Computed values

formula, space group, system, theory, remark, result
AgAsSe (010), Pnma, -, r2SCAN+rVV10, -, work function φ 5.2 eV
Ta5Nb3C4, P3m1, -, r²SCAN, -, "resistivity × mean free path (ρλ) 24.4 10⁻¹⁶ Ω m²; resistivity × electron MFP, best axis 20.9 10⁻¹⁶ Ω m²; ρ0λ along the worst transport axis 26.7 10⁻¹⁶ Ω m²; transport spin polarization (negative if minority spins dominate) 0.00 %"
KTi8Al2Bi2N3, P4/mmm, -, r²SCAN, -, shear modulus μ 38 GPa; Young's modulus 96 GPa
SiAs2O5 (001), P2_1, -, r²SCAN, -, surface energy γ 0.0 J m⁻²
Ac2GaAlO6 (102), P4/mmm, -, r²SCAN, -, surface energy γ 1.6 J m⁻²
CaNd2Pt2, R-3, -, r²SCAN, 4f moments left out, magnetization M 0.0 Bohr magnetons per atom
Ba3Sr9Bi4I6Br6, P4/mmm, -, HSE06, -, computed min. direct gap 1.60 eV; computed SOC-corrected band gap 1.23 eV; volumetric mass density 4.52 g/cm³; ΔE vs. competing phases 37 meV/atom
Pb2Sc14N10S3, P-6m2, -, r²SCAN, -, flatness of the equilibrium crystal shape 4.42; area fraction of the dominant facet family in the Wulff shape 71 %; average surface energy of the equilibrium crystal shape 0.61 J m⁻²; formation energy at a particle size of 5 nm -1.839 eV/atom; Wulff shape sphericity Ψ 0.63
CsLaTe2, R-3m, -, r²SCAN, -, atomic volume 44 Å^3/atom
Ca2Sn, P4/n, -, r2SCAN+rVV10, -, magnetization M 0.0 Bohr magnetons per atom
Cu3O4, C2/m, -, r2SCAN+U+rVV10, -, atomic volume 10 Å^3/atom
Zr2GaSi3, Amm2, -, r²SCAN, -, atomic volume 17 Å^3/atom
NiVO4, C2/c, -, r2SCAN+U, -, ΔEf -1.7 eV/atom
MnGa6, P2_1/m, -, r²SCAN, -, shear modulus μ 25 GPa; Young's modulus 67 GPa
Na5Bi6Te12 (001), P2/m, -, r2SCAN+rVV10, -, work function φ 5.8 eV
MgSb2S4, Pnma, Sn on Sb's site, r²SCAN, -, room-temperature linewidth of the acceptor emission band 0.39 eV
ZnAlON, P42/m, -, HSE06, -, computed Eg 3.6 eV
SrMg6Zn3, P2_1/m, -, r²SCAN, -, volumetric mass density 3.23 g/cm³; ΔE vs. competing phases 30 meV/atom; cohesive energy 1.75 eV/atom; electronic DOS g(EF) 0.38 per eV per atom
BaCaH4, P21/m, -, HSE06, -, computed Eg 3.1 eV
Mg15BeSnSi15As24P8 (12-2), P1, -, r²SCAN, -, surface energy γ 0.8 J m⁻²
Ba7Ca8Cu(O2)16, P1, -, PBE0, the magnetic order is undecided, magnetization M 0.0 Bohr magnetons per atom
CaMg2N2 (01-11), P-3m1, -, r2SCAN+rVV10, -, surface energy γ 1.2 J m⁻²
Eu3FeO6, Cmc2_1, -, r2SCAN+U, -, volumetric mass density 7.14 g/cm³; ΔE vs. competing phases 2 meV/atom
BaSc2OTe2, P4/mmm, -, r²SCAN, the magnetic order is undecided, maximum local moment m_max 0.23 μ_B; net magnetization 0.00 T; magnitude of the spin polarization at the Fermi level 0.00 %; energy advantage of parallel spin alignment over the best alternative arrangement -1 meV per magnetic atom